{"compound": "VAlC₂", "space_group": "P6₃mc", "system": "(112̄0)-oriented surface, film thickness 6.6 Å", "method": "PBEsol", "computed energy band gap [eV]": 0.51}